Computed values

* LuZrPd2 (P4/mmm): r2SCAN formation energy -0.75 eV/atom
* DyNi2Si (Pnma), spin-paired calculation: r2SCAN formation energy -0.74 eV/atom
* TbAsS (Pnma): r2SCAN (remark: 4f levels left out) calculated band gap 0.00 eV
* InP: the InP(110) surface with 1 Cl, 1 S and 2 H added, structure 4789b2: r2SCAN energy from the start -0.38 eV
* Cs2Pt4AuP2 (Cmmm): r²SCAN+rVV10 volume 23.5 Å³/atom
* H in Ti-doped Cu (10 ppm Ti, 500 °C): PBE migration barrier 0.355 eV, trap's binding energy 0.177 eV
* SiC: 4H-SiC with 2 C and 1 O added, and 1 Si removed, structure 458d84: PBEsol energy from the start -0.86 eV
* K3Bi4Te8 (R-3m), (01-12) surface: r2SCAN surface energy 0.09 J/m2
* CsCeTe4 (P4/nbm), face: (0 0 1): r²SCAN+rVV10, with faces that a learned potential relaxed and DFT didn't formation energy of a 5 nm particle, from slabs that a learned potential relaxed and DFT didn't -1.025 eV per atom
* PrCo2As2(001) (I4/mmm): learned potential, on a structure that it relaxed and DFT didn't adsorption energy of C by a learned potential, on a structure that it relaxed and DFT didn't 2.87 eV, adsorption energy of CH3 by a learned potential, on a structure that it relaxed and DFT didn't 0.33 eV, adsorption energy of C less that of CH3 by a learned potential, on a structure that it relaxed and DFT didn't 2.54 eV
* HoPt2Si2 (P4/nmm): r2SCAN (remark: 4f moments left out) net magnetic moment 0.00 μB/atom
* InTiSBr5 (P-1): r²SCAN+rVV10 density 4.33 g/cm³, energy above competing phases 19 meV/atom, cohesive energy 3.44 eV/atom